[HSE06 on r²SCAN geometries] a-InGaZnO4 (cooling rate 3 K/ps), O atom (bonded to 1 In, 1 Ga and 1 Zn; 3.19 Å from the defect) at an O vacancy holding one H (charge -1; as H on metal; the missing O was bonded to 3 In; nearest metals In at 1.9 Å, In at 1.9 Å, In at 2.0 Å, Zn at 2.9 Å and Ga at 3.5 Å) (remark: such values missed their lab check; a learned potential made the glass; metals trap two of the electrons, and in HSE06 such forms are almost never as stable as charge +1; includes a lasting rearrangement of the glass): quadrupole coupling C_Q of ¹⁷O = 4.72 MHz